First-principles data

According to PBE, Al2 As1 Ga1 La2 [Imm2, No. 44] has a density of states N(E) averaged over approximately E_F ± 0.2 eV of 0.244 states/eV per atom.
According to PBEsol, Al3 As1 Sb2 [Imm2, No. 44] has a lowest zone-center optical phonon frequency (negative if imaginary) of 62.50 1/cm.
At the PBE0@PBE level, WMo3S8 [P-6m2] (-1% biaxial strain in the (0001) plane) shows a calculated minimum direct energy gap of 3.081 eV.
According to PBEsol, In6 P5 Sb1 [Cm, No. 8] (+1% uniaxial strain along [100]) has a lattice constant a of 18.62 angstrom, a b of 4.210 angstrom, a lattice parameter c of 8.453 angstrom, a mass per unit volume of 4.973 g cm⁻³, an average nearest-neighbor distance ⟨d_NN⟩ of 2.568 angstrom and a minimum distance from P to its nearest neighbors of 2.539 angstrom.